DFT results

WTlOBr4 in C2/m (+1.6% equibiaxial strain in (100), other strain components zero) was studied in rVV10, where its lowest optical phonon at the zone centre (negative if imaginary) equals -57.82 cm⁻¹. Within PBEsol, MgBe3S2Te2 in R3m is found to have a lowest optical phonon at the zone centre (negative if imaginary) of 32.20 cm⁻¹. Mn2CoGe in F-43m (uniaxial strain ε = -1.5% along [001]) was studied in PBEsol, where its lowest optical phonon at the zone centre (negative if imaginary) equals 217.5 cm⁻¹. Within PET-OMat-S (machine-learned potential), TaNbCo4Al6 in I4/mmm (fixed TaNbRh4Al6 cell) is found to have a lowest optical phonon at the zone centre (negative if imaginary) of 99.27 cm⁻¹. Within HSE06, HgHf2Ti in P4/mmm is found to have a lowest optical phonon at the zone centre (negative if imaginary) of 72.14 cm⁻¹. Mg2SnPbS2Se2 in Cm (uniaxial strain ε = +2% along [001]) was studied in r²SCAN, where its lowest optical phonon at the zone centre (negative if imaginary) equals 40.13 cm⁻¹, its mean electronic relative permittivity equals 8.886 and its long-wavelength refractive index (mean over directions) equals 2.981. Within r²SCAN, SrIrCuZn in R3m (-1.5% axial strain along [1-100] at fixed cross-section) is found to have a lowest optical phonon at the zone centre (negative if imaginary) of 64.21 cm⁻¹. Mg3Zn2Te5 in I-4m2 was studied in r²SCAN+D3(BJ), where its lowest optical phonon at the zone centre (negative if imaginary) equals 34.74 cm⁻¹, its mean electronic relative permittivity equals 5.972, its long-wavelength refractive index (mean over directions) equals 2.444 and its birefringence (extraordinary less ordinary index) equals -0.036. NaLi2SbBr6 in R-3 was studied in PET-OMat-S (machine-learned potential), where its lowest optical phonon at the zone centre (negative if imaginary) equals 46.84 cm⁻¹. kesterite Ag2ZnSiS4 (uniaxial strain ε = -0.8% along [110]) was studied in r²SCAN, where its lowest optical phonon at the zone centre (negative if imaginary) equals 31.35 cm⁻¹. Within HSE06, BaCa3Te4 in P4/mmm is found to have a lowest optical phonon at the zone centre (negative if imaginary) of 35.27 cm⁻¹. Within GFN1-xTB (tight binding), Ga4N3As in P3m1 (uniaxial strain ε = +3% along [1-100]) is found to have a lowest optical phonon at the zone centre (negative if imaginary) of 40.31 cm⁻¹. Within LDA, rhombohedral graphite (carbon) in R-3m (uniaxial strain ε = +1% along [11-20]) is found to have a lowest optical phonon at the zone centre (negative if imaginary) of 881.6 cm⁻¹. Mg2BiSbO6 in R-3 was studied in PBEsol+U+D3(BJ), where its lowest optical phonon at the zone centre (negative if imaginary) equals 99.71 cm⁻¹, its mean electronic relative permittivity equals 4.737, its long-wavelength refractive index (mean over directions) equals 2.176 and its birefringence (extraordinary less ordinary index) equals -0.059. Within PBEsol, BaVO2 in R-3m (remark: not the ground state) is found to have a lowest optical phonon at the zone centre (negative if imaginary) of 125.7 cm⁻¹. Hf2ZrSnSe8 in P3m1 (under +2.4% shear between [11-20] and [0001]) was studied in PET-OMat-S+D3(BJ) (machine-learned potential), where its lowest optical phonon at the zone centre (negative if imaginary) equals 16.08 cm⁻¹. Within LDA, Ge2In2STe4 in P-3m1 (fixed Sn2In2STe4 cell) is found to have a lowest optical phonon at the zone centre (negative if imaginary) of -126.9 cm⁻¹. Within AM05, Hf3TiRh4Bi4 in P-43m is found to have a lowest optical phonon at the zone centre (negative if imaginary) of 70.63 cm⁻¹ and a birefringence (extraordinary less ordinary index) of 0.000. Cu2ZnIn2Se5 in Cm was studied in PBEsol, where its lowest optical phonon at the zone centre (negative if imaginary) equals 41.38 cm⁻¹. MgZn4S5 in R-3m was studied in SevenNet-0 (machine-learned potential), where its lowest optical phonon at the zone centre (negative if imaginary) equals -28.11 cm⁻¹. Within PBEsol, In2Al2NSb3 in P3m1 is found to have a lowest optical phonon at the zone centre (negative if imaginary) of 26.64 cm⁻¹. Cd3As2O8 in P-1 (fixed Cu3As2O8 cell) was studied in r²SCAN, where its lowest optical phonon at the zone centre (negative if imaginary) equals -51.72 cm⁻¹. Within r²SCAN, Ga4AlP2As3 in R3m (biaxially strained by -1.5% in the (0001) plane) is found to have a lowest optical phonon at the zone centre (negative if imaginary) of 48.17 cm⁻¹. Within r²SCAN, CdZn4SeTe4 in R3m (-2.4% biaxial strain in the (10-10) plane) is found to have a lowest optical phonon at the zone centre (negative if imaginary) of 23.62 cm⁻¹.